DFT results

ilmenite-type LiNbO3 (space group R-3), Pd substituting for Li, 1 in 8; r²SCAN+rVV10; net μ_spin per cell 1 μ_B; largest on-site spin moment 0.809 μ_B